Simulation summary

compound & space group & theory & result \\
\hline
Mg3Pd12Bi & P4/mmm & r2SCAN & mean Bader effective charge Q_B of Mg 1.62 e; mean Bader effective charge Q_B of Pd -0.47 e; mean Bader effective charge Q_B of Bi 0.73 e \\
CaBi2O(BO3)2 & Pnma & r2SCAN+rVV10 & mean Bader effective charge Q_B of Ca 1.65 e; mean Bader effective charge Q_B of Bi 1.96 e; mean Bader effective charge Q_B of B 2.40 e; mean Bader effective charge Q_B of O -1.48 e \\
LuCoGe & Pnma & r2SCAN & mean Bader effective charge Q_B of Lu 1.57 e; mean Bader effective charge Q_B of Co -0.56 e; mean Bader effective charge Q_B of Ge -1.01 e \\
Pd2Cu4Au5 & P-1 & r2SCAN & mean Bader effective charge Q_B of Pd -0.09 e; mean Bader effective charge Q_B of Cu 0.36 e; mean Bader effective charge Q_B of Au -0.25 e \\
AgHf4S8 & F-43m & r2SCAN & mean Bader effective charge Q_B of Ag 0.50 e; mean Bader effective charge Q_B of Hf 2.20 e; mean Bader effective charge Q_B of S -1.16 e \\
Au6AlGe & I4/mmm & r2SCAN & mean Bader effective charge Q_B of Au -0.39 e; mean Bader effective charge Q_B of Al 1.79 e; mean Bader effective charge Q_B of Ge 0.53 e \\
RuPd4Al5 & P4/mmm & r2SCAN & mean Bader effective charge Q_B of Ru -2.46 e; mean Bader effective charge Q_B of Pd -1.75 e; mean Bader effective charge Q_B of Al 1.89 e \\
RaSbO2Br & Cmcm & r2SCAN & mean Bader effective charge Q_B of Ra 1.64 e; mean Bader effective charge Q_B of Sb 1.85 e; mean Bader effective charge Q_B of O -1.34 e; mean Bader effective charge Q_B of Br -0.81 e \\
BaCa2Mg2Sn2 & R-3m & r2SCAN & mean Bader effective charge Q_B of Ba 1.26 e; mean Bader effective charge Q_B of Ca 1.21 e; mean Bader effective charge Q_B of Mg 0.91 e; mean Bader effective charge Q_B of Sn -2.75 e \\
Cr4Mn5Al & P4/mmm & r2SCAN & mean Bader effective charge Q_B of Cr 0.15 e; mean Bader effective charge Q_B of Mn -0.18 e; mean Bader effective charge Q_B of Al 0.29 e \\
C6H14CuN8O10 & P-1 & r2SCAN+rVV10 & mean Bader effective charge Q_B of Cu 1.22 e; mean Bader effective charge Q_B of C 1.31 e; mean Bader effective charge Q_B of O -0.83 e; mean Bader effective charge Q_B of N -0.76 e; mean Bader effective charge Q_B of H 0.39 e \\
YRuRhB2 & I-4m2 & r2SCAN & mean Bader effective charge Q_B of Y 1.83 e; mean Bader effective charge Q_B of Ru -0.52 e; mean Bader effective charge Q_B of Rh -0.66 e; mean Bader effective charge Q_B of B -0.32 e \\